DFT results

r2SCAN meta-GGA run on SrCO₃ (strontium carbonate) in #44 (remark: doubtful) finished: directionally averaged hole effective mass (harmonic mean) = 3.803 m₀
MGGAC run on Rb₂LuSbTe₄ in #10 (remark: doubtful) finished: directionally averaged hole effective mass (harmonic mean) = 0.438 m₀
DFT (PBEsol) run on LiIrSSe in #160 finished: directionally averaged hole effective mass (harmonic mean) = 0.973 m₀
PBEsol+D3(BJ) run on KRbSe in #216 (remark: doubtful) finished: directionally averaged hole effective mass (harmonic mean) = 2.556 m₀
DFT (PBEsol) run on ScAgSe2 in P3m1 finished: directionally averaged hole effective mass (harmonic mean) = 0.304 m₀, arithmetic mean of the Voigt and Reuss shear moduli = 17.38 GPa, Young's modulus (Voigt–Reuss–Hill average) = 48.03 GPa, elastic tensor component C11 = 93.61 GPa, elastic tensor component C12 = 46.48 GPa
AM05 run on Rb₃ClI₂ in #164 finished: directionally averaged hole effective mass (harmonic mean) = 1.515 m₀
EV93 run on Al₃AsSb₂ in #156 finished: directionally averaged hole effective mass (harmonic mean) = 0.222 m₀
PBEsol+D3(BJ) run on In₂Ga₂TeSeS₂ in #8 finished: directionally averaged hole effective mass (harmonic mean) = 0.190 m₀, ΔH_mix relative to Ga₄TeSeS₂ (Cm) and In₄TeSeS₂ (Cm) = 7.181 meV per atom